Compound, Space group, System, Method, Remark, Result
ordered Mg0.6Zn0.4O, No. 166, "(0001)-plane biaxial strain: +1.6%, cell clamped out of plane", r²SCAN, -, elastic strain energy 6.191 meV per atom; average in-plane stress (tensile positive) 6.597 GPa
SnZnKRb, No. 11, +2.4% biaxial strain parallel to (001), CHGNet 0.3.0+D3(BJ) (machine-learned potential), doubtful: it relaxed to a cell whose proportions differ from the given one's by over 8%, elastic strain energy 0.774 meV per atom; average in-plane stress (tensile positive) 0.125 GPa
PtN2O2, No. 166, +3% biaxial strain parallel to (0001), BEEF-vdW, -, elastic strain energy 16.14 meV per atom; average in-plane stress (tensile positive) 5.732 GPa
ZrCdAg2S4, No. 121, -1% biaxial strain parallel to (100), PBEsol, -, elastic strain energy 0.444 meV per atom; average in-plane stress (tensile positive) -0.285 GPa
GaAl3AsSb3, R3m, +3% uniaxial strain along [1-100], PBEsol, -, elastic strain energy 6.270 meV per atom; uniaxial stress (tension positive) 2.432 GPa
CdZn2HgSSe3, No. 8, -1.5% biaxial strain parallel to (001), BEEF-vdW, -, elastic strain energy 2.743 meV per atom; average in-plane stress (tensile positive) -1.009 GPa
InCuSr2O3S, No. 129, +1.6% biaxial strain parallel to (001), SevenNet-0 (machine-learned potential), -, elastic strain energy 3.806 meV per atom; average in-plane stress (tensile positive) 2.248 GPa
Sr2Ca2Mg2AsP3, Cm, +2.25% shear strain between [001] and [010], MACE-MPA-0 (machine-learned potential), -, elastic strain energy 1.495 meV per atom; shearing stress (τ) 0.849 GPa
antiperovskite AlTi3C, -, "(001)-plane biaxial strain: +2.4%, cell clamped out of plane", PET-MAD-S 1.6 (machine-learned potential), -, elastic strain energy 17.20 meV per atom; average in-plane stress (tensile positive) 7.594 GPa
CuAu2Pt3, No. 164, "-1.5% strain along the [1-100] axis, no transverse cell relaxation", EAM (force field), -, elastic strain energy 3.415 meV per atom; uniaxial stress (tension positive) -4.976 GPa
ordered Ge0.25Si0.75, No. 115, "+3% shear, axes [100] and [001]", r²SCAN, -, elastic strain energy 4.607 meV per atom; shearing stress (τ) 2.385 GPa
Ta2SrO6, No. 12, "+1.2% shear, axes [100] and [010]", r²SCAN, -, elastic strain energy 0.321 meV per atom; shearing stress (τ) 0.584 GPa
Ga6P2As3Sb, No. 115, "(001)-plane biaxial strain: +3%, cell clamped out of plane", GFN1-xTB (tight binding), -, elastic strain energy 17.04 meV per atom; average in-plane stress (tensile positive) 3.495 GPa
ZnCu2SiSSe3, No. 8, "(001)-plane biaxial strain: +1.6%, cell clamped out of plane", PBEsol, -, elastic strain energy 5.150 meV per atom; average in-plane stress (tensile positive) 2.502 GPa
scheelite-type VScO4, No. 88, -1.5% biaxial strain parallel to (001), WC, -, elastic strain energy 5.335 meV per atom; average in-plane stress (tensile positive) -5.585 GPa
sinoite (Si2N2O), -, "(100)-plane biaxial strain: +1.6%, cell clamped out of plane", PBEsol, -, elastic strain energy 5.978 meV per atom; average in-plane stress (tensile positive) 5.028 GPa
InAl4SbAs4, R3m, -0.5% biaxial strain in the (11-20) plane, PBEsol, -, elastic strain energy 0.509 meV per atom; average in-plane stress (tensile positive) -0.652 GPa
Sn2GeSSe5, P3m1, +3.6% shear strain between [11-20] and [1-100], r2SCAN+D3(BJ), -, elastic strain energy 3.768 meV per atom; shearing stress (τ) 1.353 GPa
Lu3LaN2Se2F2, No. 8, +0.5% biaxial strain parallel to (010), PET-MAD-S 1.6 (machine-learned potential), -, elastic strain energy 0.420 meV per atom; average in-plane stress (tensile positive) 0.708 GPa
PtBa3O4, No. 139, +0.5% biaxial strain parallel to (001), PET-OMat-S+D3(BJ) (machine-learned potential), -, elastic strain energy 0.841 meV per atom; average in-plane stress (tensile positive) 1.446 GPa
BaSrTe2, R-3m, +3% uniaxial strain along [11-20], SG4, -, elastic strain energy 3.996 meV per atom; uniaxial stress (tension positive) 1.121 GPa
In5PAs4, I-4m2, +2.4% biaxial strain in the (001) plane, GFN1-xTB (tight binding), -, elastic strain energy 4.807 meV per atom; average in-plane stress (tensile positive) 1.149 GPa
ordered In1.5Al0.5O3, No. 187, +0.8% strain applied along the [11-20] axis, MACE-MPA-0 (machine-learned potential), -, elastic strain energy 0.349 meV per atom; uniaxial stress (tension positive) 1.099 GPa
triclinic CaGe2O5, -, -1% biaxial strain parallel to (100), PET-OMat-S (machine-learned potential), -, elastic strain energy 1.972 meV per atom; average in-plane stress (tensile positive) -2.694 GPa